Calculations on Ge–Si bond cleavage in GeH(GeH3)2-SiH3 (a cluster model of SiGe) by HF2⁻ in aqueous solution (plus 3 explicit H2O, etchant conc. 1 M, proceeding directly with no adduct on a path other than the lowest found) with r2SCAN-D4/SMD//B3LYP-D4 (remark: this method missed its lab check; ωB97M-V's barriers for Ge and SiGe are far above those from measured etch rates) yield a Gibbs free energy barrier at 25 °C (largest rise from the reactants or any preceding minimum) of 175.4 kJ mol⁻¹.

With r2SCAN-D4/SMD//B3LYP-D4, we obtain for the aqueous cleavage of the Sc-O bond of ScF2(H2O)-OSc(OH)2(H2O) (a cluster model of Sc2O3) by HF (3 further explicit waters, etchant at 1 mol/L, a path on which the metal first binds the new group) (remark: this method missed its lab check; rough, as its top isn't a saddle; the metal has fewer neighbors than in many solids, so may react far more easily than its film; the metal may hold too few waters; ωB97M-V's barriers on metals are below measured ones; forms with a further bridge, which can be much lower, were left out) a Gibbs free energy barrier at 25 °C (largest rise from the reactants or any preceding minimum) of 43.7 kJ mol⁻¹ and a decadic logarithm of the Eyring–Polanyi rate per bond in s⁻¹ at 25 °C with etchant at 1 mol dm⁻³ of 5.1.

Calculations on the aqueous cleavage of the Si-N bond of Si(OPO(OH)2)(OH)2-NHSiH3 (a cluster model of nitride in phosphoric acid) by H3PO4 (3 extra explicit H2O, [etchant] = 1 M, associative pathway) with LC-ωPBE-D3(BJ)/SMD//B3LYP-D4 (remark: this method missed its lab check; ωB97M-V's Si-N barriers are far below those from measured etch rates) yield a Gibbs free energy barrier at 25 °C (largest rise from the reactants or any preceding minimum) of 34.5 kJ mol⁻¹ and a decadic logarithm of the Eyring–Polanyi rate per bond in s⁻¹ at 25 °C with etchant at 1 mol dm⁻³ of 6.8.

With ωB97M-V/SMD//B3LYP-D4, we obtain for aq. H2O2 oxidation of Ga(OH)2(H2O)-AsH2 (Ga-As bond, GaAs cluster model) (1 further explicit water, etchant at 1 mol/L, an alternative to the lowest path found, multistep oxidation) (remark: this method missed its lab check; rough, as a constrained structure stands in for a saddle; probably too high, as this functional overestimates saddles with a long O-O bond; the metal has fewer neighbors than in many solids, so may react far more easily than its film; the metal may hold too few waters; ωB97M-V's barriers on metals are below measured ones) a Gibbs free energy barrier at 25 °C (largest rise from the reactants or any preceding minimum) of 119.7 kJ mol⁻¹.

With r2SCAN-D4/SMD//B3LYP-D4, we obtain for the Si(NH2)3-N(SiH3)2 + 2 HF reaction in water (Si–N cleavage, silicon nitride cluster model) (extra explicit H2O: 3, etchant: 1 mol/L, preassociated, mechanism: associative, path: alternative to lowest found) (remark: this method missed its lab check; ωB97M-V's Si-N barriers are far below those from measured etch rates) a Gibbs free energy barrier at 25 °C (largest rise from the reactants or any preceding minimum) of 90.5 kJ mol⁻¹.

With ωB97M-V/C-PCM//B3LYP-D4, we obtain for the aqueous cleavage of the Si-Si bond of Si(OH)3-SiH3 (a cluster model of silicon) by HF2⁻ (3 further explicit waters, etchant at 1 mol/L, an alternative to the lowest path found, associative path) (remark: this method missed its lab check) a Gibbs free energy barrier at 25 °C (largest rise from the reactants or any preceding minimum) of 53.1 kJ mol⁻¹.

With ωB97M-V/SMD//B3LYP-D4, we obtain for water attack on Si(SiH3)3-H (a cluster analogue of silicon) with Si–H bond rupture in aqueous media (associative mechanism, in pure water, 3 extra water molecules treated explicitly) (remark: this method missed its lab check) a Gibbs free energy barrier at 25 °C (largest rise from the reactants or any preceding minimum) of 145.2 kJ mol⁻¹ and a log10(k_Eyring/s⁻¹) per bond at 25 °C in pure water of -12.6.

With ωB97M-V/SMD//B3LYP-D4, we obtain for the Si-Si cleavage reaction between F⁻(aq) and the SiH2F-SiH3 cluster model of silicon (3 additional explicit H₂O, etchant at 1 mol L⁻¹, alternative pathway (associative) rather than the lowest found) (remark: this method missed its lab check; rough, as a constrained structure stands in for a saddle) a Gibbs free energy barrier at 25 °C (largest rise from the reactants or any preceding minimum) of 64.0 kJ mol⁻¹.